Computed values

Ta3W3C2N4 (P3m1, #156), vanadium on the tungsten site (site 2 of 3), 8.33% V / PBEsol / DOS within ~0.4 eV of E_F 0.160 states/eV per atom
Pb2SnSTe2 (P3m1, #156), point defect Se_Te (next to 6 Pb), 1 in 8 / GW (G₀W₀@r2SCAN) (remark: doubtful: the cells may differ in a second way, such as a distortion that only some of them made, so their differences needn't come from the stated change) / theoretical maximum gap around the Fermi energy 0.484 eV / theoretical highest occupied to lowest unoccupied eigenvalue gap 0.484 eV
NbO2 (Cmcm, #63) / r2SCAN (remark: doubtful: two programs disagree under PBEsol) / E_form -2.62 eV per atom; vs experiment: NbO2 (I41/a): formation enthalpy = -796.6 kJ/mol (298 K)
(110)-oriented AuInSb surface (F-43m, #216), 7.1 Å film / PBEsol (remark: doubtful) / DOS within ~0.2 eV of E_F 0.436 states/eV per atom
Mg4In3Ga2, (110) film, about 8 Å thick (on the ordered crystal's own axes) / r2SCAN / vacuum work function 3.99 eV
L11 PtCu (R-3m), Cd substituting for Pt, 25% Cd / HSE06 / DOS within ~0.4 eV of E_F 0.310 states/eV per atom
MgGeF4 (P1, #1), freestanding sheet, 2 layers / HSE06 / theoretical minimum direct band gap 5.863 eV
La5GeSi2 (Fmmm, #69), neutral point defect Vac_La (14-fold site), 32-atom cell / BEEF-vdW / DOS within ~0.4 eV of E_F 1.002 states/eV per atom